{"formula": "β-Sr2SiO4", "case": "V_O defect, crystallographic site 4e at (0.15, 0.68, 0.64), synthesis conditions most favoring the defect", "xc": "r²SCAN with HSE06 band edges", "remark": "further charges may be stable", "formation energy with Fermi level in mid gap [eV]": 0.33}
{"formula": "Mg2ZnSeS2", "sg": "Cmc21", "case": "Ni_Mg defect, optimal growth conditions for forming the defect", "xc": "r²SCAN with HSE06 band edges", "formation energy with Fermi level in mid gap [eV]": 0.57}
{"formula": "GeSi3O8", "sg": "P3221", "case": "V on Ge's site, in the growth that favours it most", "xc": "r²SCAN with HSE06 band edges", "formation energy with Fermi level in mid gap [eV]": 0.66}
{"formula": "CuAu-ordered Ga2SbAs", "case": "Mg_Ga defect, optimal growth conditions for forming the defect", "xc": "r²SCAN+rVV10 with HSE06 band edges", "remark": "further charges may be stable", "formation energy with Fermi level in mid gap [eV]": 0.55}
{"formula": "scheelite-type SrMoO4", "sg": "I41/a", "case": "H_i defect, optimal growth conditions for forming the defect", "xc": "r²SCAN with HSE06 band edges", "formation energy with Fermi level in mid gap [eV]": 0.71}
{"formula": "Y4GeTe4", "sg": "C2/m", "case": "Te_Ge defect, optimal growth conditions for forming the defect", "xc": "r²SCAN+rVV10 with HSE06 band edges", "remark": "further charges may be stable; Its formation energy is below zero at every Fermi level, so either the crystal takes up this defect in bulk, or a competing phase that would limit it isn't listed", "formation energy with Fermi level in mid gap [eV]": -0.53}
{"formula": "CaY2O4", "sg": "Cmcm", "case": "Y_Ca defect, optimal growth conditions for forming the defect", "xc": "r²SCAN with HSE06 band edges", "remark": "further charges may be stable", "formation energy with Fermi level in mid gap [eV]": -2.18}
{"formula": "ScSbTe3", "sg": "Pnma", "case": "V_Te defect, Wyckoff position 4c at (0.29, 0.25, 0.21), growth conditions giving the defect its lowest formation energy", "xc": "r²SCAN+rVV10 with HSE06 band edges", "remark": "further charges may be stable", "formation energy with Fermi level in mid gap [eV]": 1.49}
{"formula": "BaAgScSe3", "sg": "P21/m", "case": "V_Sc defect, optimal growth conditions for forming the defect", "xc": "r²SCAN+rVV10 with HSE06 band edges", "formation energy with Fermi level in mid gap [eV]": 1.03}
{"formula": "Cu2InGaTe2Se2", "sg": "C2", "case": "Se_Te defect, optimal growth conditions for forming the defect", "xc": "r²SCAN+rVV10 with HSE06 band edges", "formation energy with Fermi level in mid gap [eV]": -0.05}
{"formula": "SrCa3Ge2", "sg": "Pmc21", "case": "B_Ge defect, 2a site, fractional coordinates 0, 0.36, 0.76, growth limit where the defect forms most readily", "xc": "r²SCAN with HSE06 band edges", "formation energy with Fermi level in mid gap [eV]": 1.87}
{"formula": "SrLaAsSe", "sg": "R3m", "case": "Mg on La's site, in the growth that favours it most", "xc": "r²SCAN+rVV10 with HSE06 band edges", "formation energy with Fermi level in mid gap [eV]": 1.10}